Calculated properties

Crystal	System	Method	Remark	Result
2H-AlN	complex of the nitrogen self-interstitial and a substitutional germanium impurity at the aluminum site (Nᵢ–Ge(Al)), minimum-energy configuration at every charge state	HSE06	not checked against measurements	algebraically smallest eigenvalue of Pij, the elastic dipole tensor, in the 0 charge state (positive if the crystal expands) 9.3 eV; P2 (q = 0), elastic dipole tensor eigenvalue with P1 ≤ P2 ≤ P3 (positive for expansion) 9.9 eV; highest principal component of the elastic dipole tensor, P_max (charge state 0, positive for expansion of the host) 23.2 eV
O_Se defect in a free-standing GaSe monolayer	-	r2SCAN+rVV10	not checked against measurements	ΔHf(q = 0) vs O₂ gas and solid Se -1.39 eV
the gas-phase protolysis RhCl(CO)2 + CH3CH(CH3)OH → Rh(CH3CH(CH3)O)(CO)2 + HCl	-	transition-state theory with Eckart tunneling on ωB97M-V//ωB97X-D3(BJ)	this method missed its lab check on rates	log10 P_rxn (per collision, T = 100 °C, high-pressure limit) -10.1; log10 P_rxn (per collision, T = 200 °C, high-pressure limit) -9.4; log10 P_rxn (per collision, T = 300 °C, high-pressure limit) -8.9; log10 P_rxn (per collision, T = 400 °C, high-pressure limit) -8.6
amorphous phase of In-Ga-Zn-O with 1:1:4 cation stoichiometry	O atom (neighbours Ga at 1.89 Å (which has 4 O), Zn at 2.03 Å (4 O), Ga at 2.15 Å (5 O), In at 2.17 Å (5 O)), pristine structure from quench run 3	HSE06 ΔSCF on r2SCAN geometries	not checked against measurements; a learned potential made the glass	O 1s core-level shift (CLS) from the mean O binding energy in the pristine film 0.21 eV
clean 2×1 surface of pseudomorphic Si₀.₇₅Ge₀.₂₅(001) with the Si in-plane lattice parameter (in-plane strain −1.0%)	reaction BH3(g) → BH2* + H* (dissociative adsorption; BH2 goes to the Ge atom and H to the Si atom) at the two atoms of one dimer (bare Si and bare Ge), lateral cell area of 2.36 nm²	rev-vdW-DF2//r2SCAN+rVV10	not checked against measurements; one random arrangement of the alloy; other bonds change too	product energy referenced to the separated reactants -1.60 eV
P21/c ZrO₂ with 3.12% of the cations replaced by Ca and 6.25% by Nb	cell and ions relaxed to zero stress, single Zr₂₉Nb₂CaO₆₄ SQS cell	r²SCAN	-	⟨ε^S⟩, static relative permittivity 21.1; ε_min^S (static, smallest principal value) 16.9; intermediate principal value of the clamped static dielectric tensor 22.2; largest eigenvalue of the static dielectric tensor at fixed strain 24.0
elementary step CHCHCHCCH* → CHCHCCH* + CH* on Si-terminated IrSi(011) (b < a < c setting)	-	optB88-vdW//rev-vdW-DF2	not checked against measurements	reaction energy E_rxn, non-interacting separate adsorbates 0.73 eV
gas-phase reaction AlHBr2 → AlBr + HBr	-	ωB97M-V//PBE0-D3(BJ)	this method missed its lab check on main-group barriers	activation enthalpy at 298 K (one step) 271.4 kJ/mol
isolated system of one neutral chlorine atom and one neutral mercury atom	ΔE = E_pair − ΣE_atom, lowest electronic state identified	scalar-relativistic r2SCAN	not checked against measurements	two-body interaction energy at 1.3 Å separation 41.01 eV; two-body interaction energy at 1.4 Å separation 26.46 eV; two-body interaction energy at 1.5 Å separation 16.70 eV; two-body interaction energy at 1.6 Å separation 10.16 eV; two-body interaction energy at 1.8 Å separation 2.960 eV; two-body interaction energy at 2 Å separation -0.012 eV
amorphous InGaZnO₄ generated with a cooling rate of 270 K/ps	Ga atom (bonded to 5 O at 1.84 to 2.11 Å), pristine structure from quench run 6	LAK on r2SCAN geometries	such values missed their lab check; a learned potential made the glass; the sign means little, as η is near 1	quadrupole interaction constant C_Q of the ⁷¹Ga nucleus 15.7 MHz
Be-doped InAs (F-43m, 6.25% of In sites substituted, 1.1×10²¹ cm⁻³)	periodic impurity array (q = 0), undoped r2SCAN+rVV10 latt. params., w/o SOC	HSE06 on r2SCAN geometries	this method missed its lab check	theoretical Eg(doped) − Eg(undoped), taken between host-like band edges 0.032 eV
Si(100) 2×1 with both atoms of every dimer bearing one Cl	etch step (*Ge)2SiCl2 + HCl(g) → (*Ge)SiCl3 + *GeH (HCl breaking the Si-Ge back bond; once the site has reacted with 1 Cl2; Ge in place of two of the site's Si neighbours), A = 1.18 nm² per surface cell	HSE06-D3(BJ)//r2SCAN+rVV10	r2SCAN+rVV10 missed its lab check on barriers; a lower path may exist; includes the strain of a crowded layer	energy barrier from the adsorbed state 1.98 eV; energy of the transition state relative to the isolated reactants 1.80 eV; Eb,rev 1.83 eV; overall activation energy, taken as the largest climb from any state to a later one 1.98 eV